First-principles data

| Compound | Symmetry | Case | Theory | Maximum dynamically screened moment of a d shell in the paramagnetic state [μB] | Largest instantaneous d-shell moment m_inst [μB] |
|---|---|---|---|---|---|
| CrMnAs | P4/nmm | vanadium replacing Mn, site fraction 1/8 | PBEsol+DMFT | 2.460 | 2.954 |
| AgCu2MnSe4 | I-42m | S substituting for Se, 25% S | PBEsol+DMFT | 2.608 | 3.047 |